Rb2GaAlSn4 [Cc], temperature: 600, bands: hse06, carriers: holes, doping: 19 by AMSET without the carriers' screening of phonons (r²SCAN's bands fitted to HSE06's, with spin-orbit coupling) => thermoelectric power factor (PF) anisotropy ratio, best/worst axis, with hole doping optimized for the best axis (AMSET, T = 600 K) 4.5